Computed values

| formula | symmetry | system | theory | remark | result |
|---|---|---|---|---|---|
| Si5GeSb8 | Pm, No. 6 | uniaxially strained by +1% along [100] | GGA-PBEsol | doubtful | density of electronic states g(E) within roughly 0.4 eV on either side of the Fermi level 0.299 states/eV per atom |
| VW3S7Se | P3m1, No. 156 | - | optB88-vdW | - | density of electronic states g(E) within roughly 0.4 eV on either side of the Fermi level 0.156 states/eV per atom; spin polarization near the Fermi level -22.92 %; largest single-site spin moment (m_max) 0.776 Bohr magnetons |
| Cd8PdV3 | P4/mmm, No. 123 | - | optB88-vdW | not the ground state | density of electronic states g(E) within roughly 0.4 eV on either side of the Fermi level 0.806 states/eV per atom; spin polarization near the Fermi level 28.42 %; largest single-site spin moment (m_max) 2.713 Bohr magnetons |
| TiSiGe | C2/m, No. 12 | - | revTPSS | - | density of electronic states g(E) within roughly 0.4 eV on either side of the Fermi level 0.309 states/eV per atom |